Calculated properties

crystal, space group, system, theory, remark, result
Ir4Sc5Ge10, P4/mbm, -, DFT (r2SCAN), -, calculated band gap 0.00 eV
IrTa4, I4/m, (100) surface plane, DFT (r2SCAN), -, work function Φ 3.83 eV
Ge2TeS, Pmc21, -, r²SCAN+D4, -, heat of formation -0.11 eV/atom
SnZnMgO4, P4122, -, hybrid DFT (HSE06), -, calculated minimum direct band gap 4.22 eV
MnNi6O8, Cmmm, "(011) surface plane, slab: large", the study of adsorption in HSE06+D4 (starting from r²SCAN's structures), -, E_ads of OH (HSE06+D4) 0.721 eV
Al3Fe2Si, Fd-3m, (111) surface plane, DFT (r2SCAN), -, r²SCAN adsorption energy of Cl -2.005 eV
AlBaBO4, Cm, Co-on-Al substitution (Co_Al), "the study of a defect (r²SCAN, against HSE06's band edges)", -, defect formation enthalpy at mid-gap EF under the growth conditions most favourable to the defect 0.86 eV
A15 Cr3Si, -, (211) surface plane, DFT (r2SCAN), -, γ_surf 2.31 J/m2
CaHoV2O6, Pc, -, r²SCAN+U, 4f moments left out, net magnetization 0.30 μB per atom
Sn16Zn8Cd7IrSb32, P-4, -, r²SCAN+rVV10, -, modulus of rigidity (G) 18 GPa; Young's modulus 48 GPa
UCuF6, R-3, (01-12) surface plane, r²SCAN+rVV10, -, γ_surf 0.27 J/m2
TaAlO4, C2/m, neutral O vacancy defect (v_O), DFT (r2SCAN), -, vacancy-induced Δμ_tot 0.00 Bohr magnetons
WNb, Cmmm, (101) surface plane, r²SCAN+rVV10, -, work function Φ 4.01 eV
ZrSc2O, Cmmm, -, r²SCAN+rVV10, -, D_calc 4.69 g/cc; E_compound − E_competing phases 39 meV atom⁻¹; cohesive energy (E_coh) 5.92 eV/atom; DOS at the Fermi level 0.89 per eV per atom
Pd2Ni5, Ibam, -, DFT (r2SCAN), -, net magnetization 0.65 μB per atom
SrCuO2, Cmcm, (010) surface, r²SCAN+U, -, VBM depth below vacuum 3.42 eV
CdLu2S4, Fd-3m, S vacancy defect (v_S), "r²SCAN+rVV10, against HSE06's band edges", -, donor level below the CBM 0.62 eV; depth of the deepest CTL from the closest band edge 0.62 eV
NaMg4(AsO4)3, I-42d, -, r²SCAN+rVV10, -, heat of formation -2.27 eV/atom
CdAgAsO4, Pnma, -, DFT (r2SCAN), -, calculated band gap 1.16 eV
Ti7HfBa8O24, I4/mmm, -, DFT (r2SCAN), -, D_calc 6.39 g/cc; E_compound − E_competing phases 11 meV atom⁻¹; cohesive energy (E_coh) 6.52 eV/atom
YSb7(PO4)8, Cm, -, rev-vdW-DF2, -, D_calc 4.37 g/cc; E_compound − E_competing phases 16 meV atom⁻¹
BaSrZnP2, Cmc21, "(100) surface, atoms: as cut", r²SCAN+rVV10, -, depth of the valence band maximum below the vacuum level in semilocal DFT 3.75 eV; electron affinity χ from a semilocal functional 2.84 eV
Zr2CdIn, Cmmm, -, DFT (r2SCAN), -, modulus of rigidity (G) 46 GPa; Young's modulus 120 GPa
B20 CoSi, -, -, DFT (PBEsol), -, V/N 10.5 Å³/atom
Ruddlesden-Popper Ti2Ca3O7, -, -, "G0W0@r²SCAN, before the exciton", -, one-shot GW bandgap before subtracting the exciton binding energy 4.46 eV
c-Na3PSe4, -, -, DFT (r2SCAN), -, net magnetization 0.00 μB per atom
AuLaRaS3, Cmcm, -, r²SCAN+rVV10, -, modulus of rigidity (G) 27 GPa; Young's modulus 68 GPa
Nb4NiGa, P4/mcc, "(221) surface, no spin", DFT (r2SCAN), -, work function Φ 4.11 eV
MgHg2CdTe4, I-42m, interstitial Zn, "the study of a defect (r²SCAN+rVV10, against HSE06's band edges)", -, defect formation enthalpy at mid-gap EF under the growth conditions most favourable to the defect 1.06 eV; midgap interstitial formation energy E_form relative to the elemental phase 0.32 eV
alpha-AgMgSb, -, -, r²SCAN+rVV10, -, compression modulus 66 GPa
Y2BaS4, Pnma, (302) surface plane, r²SCAN+rVV10, -, γ_surf 0.95 J/m2
Pt7MnN16, R-3, -, DFT (r2SCAN), -, net magnetization 0.00 μB per atom